According to DFT-LDA, BeSe₂ (No. 205) has a calculated electronic band gap of 0.8 eV. According to DFT (PBEsol), As substituting for Te (site 2 of 4) in Tl2SnTe5 (Fmmm) (1 in 20) (remark: doubtful: the k-mesh, or the interpolation on it, may be too coarse) has a lattice parameter a of 11.57 Å and a lattice parameter b of 11.65 Å. According to HSE06 hybrid DFT, AgPt₂Se₄ (No. 10) has a calculated maximum gap around the Fermi energy of 0.796 eV and a calculated energy gap between occupied and unoccupied states of 0.796 eV. At the WC level, NbTaY₂N₄O₂ (No. 6) (remark: doubtful: it includes the strain energy of another functional's geometry) shows a ΔH_mix relative to YNbN₂O (Pmc21) and YTaN₂O (Pmc21) of 0.463 meV/atom. At the r2SCAN+rVV10 level, half-Heusler VRuSb (F-43m) shows a ΔH_f of -0.3 eV per atom. According to DD-RSH-CAM, As on the O site in double perovskite NbCoSr₂O₆ (No. 225) (1-in-24 replacement) has a calculated energy gap between occupied and unoccupied states of 2.071 eV, a total magnetization of the cell of 13 μ_B and a largest atomic spin magnetic moment of 3.459 μ_B. According to DFT (PBEsol), a neutral vacant O site (site 2 of 6) in CsP₂H₃O₆ (No. 2) (24-atom simulation cell, with respect to the elemental phases) has an E_form of 3.8 eV. According to MACE-MPA-0 (machine-learned potential), the Ag₂Pt₃(110) surface (No. 139) (t_film = 3.9 Å) has a surface energy per unit area of 1.4 J/m^2.